Formula & Symmetry & Case & Functional & Remark & Ionization energy [eV] & lab value \\
\hline
InSb & - & (110) thin film, about 12 Å thick & DFT-r2SCAN & - & 4.84 & - \\
LuScSbBi & - & (11-20) thin film, about 9 Å thick, with P for the outermost Bi & DFT-PBE & - & 4.11 & - \\
orthorhombic GaLaO3 & - & (100) surface, 11.0 Å film & DFT-PBEsol & - & 6.00 & - \\
ordered Ge0.5Si0.5O2 & P-421m & (001) surface, 16.7 Å film & DFT-HSE06 & - & 7.68 & - \\
ordered Sn0.5Si0.5O2 & Cmmm & (010) surface, 12.9 Å film & DFT-PBEsol & - & 7.31 & - \\
Sb2SSeTe & Pm & 2D slab, 2 layers & PBEsol+D3(BJ) & doubtful & 4.77 & - \\
InI & Cmcm & 2D slab, 3 layers & DFT-PBEsol & - & 4.75 & - \\
corundum-type In2O3 & R-3c & (0001) surface, 9.7 Å film & DFT-PBE & - & 6.53 & In2O3 (Ia-3): ionisation energy = 8.15 eV \\